Computed values

Within DFT-PBEsol, neutral Ni(Pt) (site 1 of 2) in rhombohedral Pt4Ni3 (R3) (28-atom cell) is found to have an average outward relaxation of the first-neighbor shell around the defect of -0.038 Å and a maximum host-atom displacement of 0.059 Å.
Within DFT-r2SCAN, neutral W(Cu) in tetragonal W2CoPt4Cu (P4/mmm) (32-atom cell) is found to have an average outward relaxation of the first-neighbor shell around the defect of 0.007 Å and a maximum host-atom displacement of 0.044 Å.
Neutral V(O) (site 1 of 6) in monoclinic MgZnSn3O8 (Cm) (26-atom cell) was studied in DFT-r2SCAN, where its average outward relaxation of the first-neighbor shell around the defect equals 0.030 Å and its maximum host-atom displacement equals 0.305 Å.
A neutral Fe-on-Ni antisite (site 4 of 5) in Fe3PtNi8 (P2/m) (24-atom cell) was studied in DFT-PBEsol, where its average outward relaxation of the first-neighbor shell around the defect equals 0.004 Å and its maximum host-atom displacement equals 0.011 Å.
Within DFT-r2SCAN, a neutral Mg vacancy (site 1 of 3) in Mg5Ni3O8 (R-3m) (32-atom cell) is found to have an average outward relaxation of the first-neighbor shell around the defect of 0.083 Å and a maximum host-atom displacement of 0.163 Å.
Within r2SCAN+rVV10, a neutral Se vacancy (site 1 of 5) in HfPd4Te5Se5 (P3m1) (45-atom cell) is found to have an average outward relaxation of the first-neighbor shell around the defect of 0.010 Å and a maximum host-atom displacement of 0.298 Å.
Neutral In(Ga) in orthorhombic In3GaP4 (Pmm2) (32-atom cell) was studied in DFT-r2SCAN, where its average outward relaxation of the first-neighbor shell around the defect equals 0.145 Å and its maximum host-atom displacement equals 0.148 Å.
Within DFT-PBEsol, neutral V(Pd) (next to 3 Mg, 7 Pd and 2 Sb) in monoclinic MgPd4Sb (C2/m) (36-atom cell) is found to have an average outward relaxation of the first-neighbor shell around the defect of -0.066 Å and a maximum host-atom displacement of 0.243 Å.
Within DFT-r2SCAN, neutral V(Si) in tetragonal PdNi2Si2 (P4/mbm) (30-atom cell) is found to have an average outward relaxation of the first-neighbor shell around the defect of 0.007 Å and a maximum host-atom displacement of 0.101 Å.
Within DFT-r2SCAN, neutral V(Sb) (next to 2 Fe and 8 Ti) in monoclinic Ti10FeSb5 (C2) (32-atom cell) (remark: doubtful) is found to have an average outward relaxation of the first-neighbor shell around the defect of -0.187 Å and a maximum host-atom displacement of 0.241 Å.
Within r2SCAN+D3(BJ), neutral V(Se) (site 2 of 6) in trigonal Ga8TeSe6S (P3m1) (48-atom cell) is found to have an average outward relaxation of the first-neighbor shell around the defect of -0.318 Å and a maximum host-atom displacement of 0.319 Å.
Within DFT-r2SCAN, a neutral Se vacancy (next to 3 In and 1 Sn) in SnGeIn4Se8 (R3m) (28-atom cell) is found to have an average outward relaxation of the first-neighbor shell around the defect of -0.129 Å and a maximum host-atom displacement of 1.186 Å.
Neutral V(F) in monoclinic Pb2Ti4O9F2 (C2/m) (34-atom cell) was studied in DFT-r2SCAN, where its average outward relaxation of the first-neighbor shell around the defect equals 0.162 Å and its maximum host-atom displacement equals 0.346 Å.
Within DFT-r2SCAN, neutral V(Zn) (site 2 of 4) in trigonal MgCdZn4S6 (P3m1) (36-atom cell) is found to have an average outward relaxation of the first-neighbor shell around the defect of 0.058 Å and a maximum host-atom displacement of 0.267 Å.
Within DFT-r2SCAN, neutral Nb(Te) (next to 3 Cu and 1 Nb) in tetragonal Cu6NbWTe8 (P-4m2) (32-atom cell) is found to have an average outward relaxation of the first-neighbor shell around the defect of -0.147 Å and a maximum host-atom displacement of 0.311 Å.
Neutral Li(W) in tetragonal FrLiWO4 (I-4) (28-atom cell) was studied in DFT-r2SCAN (remark: doubtful: the cell's symmetry or starting geometry may have kept it from a lower structure), where its average outward relaxation of the first-neighbor shell around the defect equals -0.254 Å and its maximum host-atom displacement equals 0.931 Å.
Within DFT-r2SCAN, neutral V(Au) (site 1 of 7) in orthorhombic Au14CuIn (Amm2) (32-atom cell) is found to have an average outward relaxation of the first-neighbor shell around the defect of -0.057 Å and a maximum host-atom displacement of 0.087 Å.
A neutral Cd vacancy (site 2 of 5) in PbCd5S2Se4 (Cm) (36-atom cell) was studied in DFT-r2SCAN, where its average outward relaxation of the first-neighbor shell around the defect equals -0.368 Å and its maximum host-atom displacement equals 0.918 Å.
Within DFT-r2SCAN, neutral V(Ga) (site 5 of 6) in monoclinic Ga8N7P (Cm) (32-atom cell) is found to have an average outward relaxation of the first-neighbor shell around the defect of 0.346 Å and a maximum host-atom displacement of 0.572 Å.
Within DFT-r2SCAN, neutral V(Zr) in tetragonal ZrInAl2 (I-4m2) (36-atom cell) is found to have an average outward relaxation of the first-neighbor shell around the defect of -0.057 Å and a maximum host-atom displacement of 0.170 Å.
Neutral Ga(Al) (site 3 of 3) in monoclinic In3GaAl3N7 (Cm) (42-atom cell) was studied in DFT-HSE06, where its average outward relaxation of the first-neighbor shell around the defect equals 0.052 Å and its maximum host-atom displacement equals 0.053 Å.
Within DFT-r2SCAN, neutral V(F) (2-fold site) in tetragonal TlCuF3 (I4/mcm) (30-atom cell) is found to have an average outward relaxation of the first-neighbor shell around the defect of 0.038 Å and a maximum host-atom displacement of 0.109 Å.
Within DFT-r2SCAN, neutral V(Cu) in rhombohedral CuInSn (R-3m) (24-atom cell) is found to have an average outward relaxation of the first-neighbor shell around the defect of -0.067 Å and a maximum host-atom displacement of 0.086 Å.
Neutral V(Mg) in tetragonal MgYSn2 (I4/mmm) (36-atom cell) was studied in DFT-r2SCAN, where its average outward relaxation of the first-neighbor shell around the defect equals -0.021 Å and its maximum host-atom displacement equals 0.095 Å.
Within DFT-r2SCAN, neutral Ru(Ge) (8-fold site) in trigonal Ru3PtNi3Ge4 (P3m1) (33-atom cell) is found to have an average outward relaxation of the first-neighbor shell around the defect of -0.029 Å and a maximum host-atom displacement of 0.197 Å.
A neutral Pd vacancy (site 3 of 4) in Ca2Pd9Bi (P4/mmm) (24-atom cell) was studied in DFT-r2SCAN, where its average outward relaxation of the first-neighbor shell around the defect equals 0.013 Å and its maximum host-atom displacement equals 0.060 Å.
A neutral Fe vacancy in Fe3GaGe2 (P6/mmm) (36-atom cell) was studied in DFT-r2SCAN, where its average outward relaxation of the first-neighbor shell around the defect equals -0.041 Å and its maximum host-atom displacement equals 0.074 Å.
Within DFT-r2SCAN, neutral V(Ta) (site 1 of 3) in orthorhombic Ta5WMo6 (Immm) (24-atom cell) is found to have an average outward relaxation of the first-neighbor shell around the defect of -0.051 Å and a maximum host-atom displacement of 0.058 Å.
Neutral V(Fe) in cubic DyFe4Cu3O12 (Im-3) (40-atom cell) was studied in DFT-PBEsol, where its average outward relaxation of the first-neighbor shell around the defect equals 0.107 Å and its maximum host-atom displacement equals 0.204 Å.
Neutral Pt(Si) (site 1 of 3) in tetragonal Y2PtNi3Si4 (P-4m2) (30-atom cell) was studied in DFT-r2SCAN, where its average outward relaxation of the first-neighbor shell around the defect equals 0.156 Å and its maximum host-atom displacement equals 0.158 Å.
Within DFT-r2SCAN, a neutral Ca vacancy in Ca2Pt6Si3 (P31m) (33-atom cell) is found to have an average outward relaxation of the first-neighbor shell around the defect of -0.032 Å and a maximum host-atom displacement of 0.108 Å.
Neutral V(Pd) (site 6 of 7) in orthorhombic PtPd14Bi (Amm2) (32-atom cell) was studied in DFT-r2SCAN, where its average outward relaxation of the first-neighbor shell around the defect equals -0.043 Å and its maximum host-atom displacement equals 0.202 Å.